At the DFT (LDA) level, LiSbO2 in Pmma (+3% biaxial strain in the (001) plane, other dimensions held) (remark: doubtful: it relaxed to a cell whose proportions differ from the given one's by over 8%) shows an energy relative to the unstrained cell of 15.22 meV/atom and a mean in-plane stress, positive in tension of 6.086 GPa.